compound & space group & system & method & remark & result \\
\hline
Al$_{2}$Li$_{3}$ & #166 & (11-20) plane strained biaxially by +2.4% & GGA-PBE & - & volume per atom 17 Å³ per atom \\
Hg$_{2}$MnTe$_{3}$ & #8 & +1.5% [010]/[001] shear strain & LDA & - & magnetization M 0.0 μB/atom \\
WCrO4 & Immm & - & GGA-PBE & - & lattice parameter a 5.785 Å; b-axis lattice constant 6.553 Å; c-axis length 6.794 Å; ρ 7.734 g/cc; average nearest-neighbor distance 1.950 Å; shortest center-to-vertex distance in the O coordination polyhedron 1.919 Å \\
SnHfSrBaO$_{6}$ & #84 & - & LAK & doubtful: it includes the strain energy of another functional's geometry & ΔE relative to the I-4 configuration -0.213 meV/atom \\
In$_{4}$Cu$_{7}$Ni & #164 & - & LDA & - & calculated band gap 0.0 eV \\
TaVN2 & P-6m2 & +2.4% biaxial strain in the (10-10) plane, other dimensions held & SCAN & doubtful & N(E) within ~0.2 eV of E$_{F}$ 0.063 states/eV per atom \\
Dy$_{2}$KRbS$_{4}$ & #12 & (001) plane strained biaxially by -3% & GGA-PBE & - & magnetization M 1.2 μB/atom \\
PtZrSe$_{4}$ & #164 & (0001) plane strained biaxially by +0.8% & PBE+D3(BJ) & - & lattice strain Δd/d$_{0}$ of the (0001) planes -0.566 % \\